Simulation summary

rutile GeO$_{2}$, Fe at the Ge position, lowest-energy structure taken separately for each charge by r2SCAN (remark: the supercell may bias an open shell's anisotropy; not checked against measurements) → slope of the formation energy with tensile biaxial strain in the (001) plane (charge 0) 45 meV/%, slope of the formation energy with tensile strain under uniaxial stress along [100] (charge 0) 12 meV/%